DFT results

With r²SCAN+rVV10//rev-vdW-DF2, we obtain for the reaction HCOOH* → CHOH* + O* on Ru(0001) precovered with 1.3 (EtCp) per nm² (1.59 nm² cell) (remark: the same calculation in rev-vdW-DF2 missed its lab check on clean surfaces' barriers; the clean surface's cell may differ in width) an energy of the transition state less that on the clean surface, both relative to the gas of 0.10 eV.
Calculations on the reaction MoCp(CO)2(NO)* → MoCp(CO)2* + NO* on Mo(110) precovered with 1.1 (Cp) per nm² (1.75 nm² cell) with rev-vdW-DF2 (remark: this method missed its lab check on clean surfaces' barriers; only an estimate, as no saddle converged; the clean surface's value is doubtful) yield an energy of the transition state less that on the clean surface, both relative to the gas of -0.04 eV.
Calculations on the reaction Rh(CH2CHCH2)3* → Rh(CH2CHCH2)2* + CH2CHCH2* on Rh(111) precovered with 3.8 NH per nm² (1.57 nm² cell) with optB88-vdW//rev-vdW-DF2 (remark: the same calculation in rev-vdW-DF2 missed its lab check on clean surfaces' barriers; the clean surface was searched harder than the layer; only an estimate, as no saddle converged; it binds differently on the clean surface; the clean surface's value is doubtful) yield an energy of the transition state less that on the clean surface, both relative to the gas of 0.28 eV.
Calculations on the reaction AlH3(N(CH3)3)* → AlH2(N(CH3)3)* + H* on Al-terminated θ-CuAl2(001) precovered with 8.2 Cl per nm² (1.46 nm² of surface per periodic cell) with optB88-vdW//rev-vdW-DF2 (remark: the same calculation in rev-vdW-DF2 missed its lab check on clean surfaces' barriers; the saddle has no imaginary mode on a rigid slab; the surface itself rearranges; the layer rearranges into a higher form than its reference, and a lower one may exist; it binds differently on the clean surface) yield an energy of the transition state less that on the clean surface, both relative to the gas of -0.72 eV.